Calculated properties

DFT (PBE) run on BaLa2In3 (P4/mmm), (001) surface, another cut finished: surface energy = 0.65 J/m²
DFT (r2SCAN) run on Ir3PtB(10-12) surface (P-3m1, trigonal) finished: surface energy = 1.99 J/m²
DFT (PBE) run on RhPb(0001) surface (P6/mmm, hexagonal) finished: surface energy = 0.80 J/m²
r²SCAN+rVV10 run on Zr2TeO6(001) surface (C2/c, monoclinic) finished: surface energy = 0.60 J/m²
r²SCAN+rVV10 run on ordered Ba0.5Sr0.5Cu(0001) surface (P63mc, hexagonal) finished: surface energy = 0.35 J/m²
DFT (PBE) run on LaPt4In(100) surface (F-43m, cubic) finished: surface energy = 1.11 J/m²
DFT (r2SCAN) run on CsBaRh4Ge4(001) surface (P4/mmm, tetragonal), alternative termination finished: surface energy = 0.53 J/m²
r²SCAN+rVV10 run on K2TiCl6(0001) surface (P-31m, trigonal) finished: surface energy = 0.05 J/m²
DFT (PBE) run on B2 YAg(100) surface finished: surface energy = 1.17 J/m²
DFT (r2SCAN) run on TaON(201) surface (P213, cubic) finished: surface energy = 0.61 J/m²
DFT (r2SCAN) run on LiPt(10-10) surface (P-6m2, hexagonal) finished: surface energy = 1.39 J/m²
DFT (r2SCAN) run on La2MgNi2(221) surface (P4/mbm, tetragonal), spin-unpolarized finished: surface energy = 0.99 J/m²
DFT (r2SCAN) run on BaRh2GeSi(001) surface (I4mm, tetragonal) finished: surface energy = 0.82 J/m²
DFT (r2SCAN) run on hexagonal Mg2Ni(0001) surface (P6222, hexagonal), spin-unpolarized finished: surface energy = 1.20 J/m²
DFT (PBE) run on BaAuSi (P-6m2), (11-21) surface finished: surface energy = 0.71 J/m²
DFT (PBE) run on Rb3Cu4Se4(001) surface (C2/m, monoclinic) finished: surface energy = 0.20 J/m²
DFT (PBE) run on tetragonal Mo5Si3(101) surface finished: surface energy = 2.29 J/m²
DFT (r2SCAN) run on RhPtGe(100) surface (Pnma, orthorhombic) finished: surface energy = 1.68 J/m²
r²SCAN+rVV10 run on L12 NaPb3(111) surface finished: surface energy = 0.45 J/m²
DFT (r2SCAN) run on Ca2AcMg4Ge4(001) surface (Immm, orthorhombic) finished: surface energy = 0.78 J/m²
r²SCAN+D4 run on AlB2N3(0001) surface (P-62m, hexagonal) finished: surface energy = 0.11 J/m²
r²SCAN+rVV10 run on CsSiN2H (Pca21), (010) surface finished: surface energy = 0.14 J/m²
DFT (r2SCAN) run on LaRhSb(100) surface (F-43m, cubic) finished: surface energy = 0.69 J/m²
DFT (r2SCAN) run on YPd2Sb(111) surface (Fm-3m, cubic) finished: surface energy = 1.04 J/m²